DFT results

r2SCAN+rVV10 gives the HBr + clean bixbyite Y<sub>2</sub>O<sub>3</sub>(111) system (coverage 0.52 per nm², intact) (remark: at best metastable, as a reacted form is lower in r2SCAN+rVV10) a shortest interfacial Br-Y bond, adsorbate Br to substrate Y of 3.25 Å and a maximum adsorption-induced Br–H bond length change of 0.014 Å.